We ran GGA-PBEsol on cubic gallium arsenide ((001) biaxial strain, ε = +1.2%) and found that its Hill shear modulus is 42.38 GPa, its VRH-averaged elastic modulus E is 104.5 GPa, its strain energy is 2.234 meV per atom, its average of the two in-plane principal stresses (tension taken as positive) is 1.312 GPa and its Poisson's ratio (Voigt–Reuss–Hill average) is 0.233. Experiment gives unstrained GaAs (F-43m) a Young's modulus of 116 GPa and a Poisson's ratio of 0.25. Experiment gives unstrained GaAs (zincblende, F-43m) a shear modulus of 48.8 GPa (isotropic polycrystal average).
We ran PET-OMAD-S (machine-learned potential) on B20 ruthenium monosilicide and found that its Hill shear modulus is 90.74 GPa, its VRH-averaged elastic modulus E is 237.0 GPa, its total energy with respect to the CsCl structure type is 13.34 meV per atom, its Poisson's ratio (Voigt–Reuss–Hill average) is 0.306, its polycrystalline longitudinal sound velocity is 6.241 km/s and its transverse acoustic velocity v<sub>T</sub> in polycrystalline form is 3.301 km/s.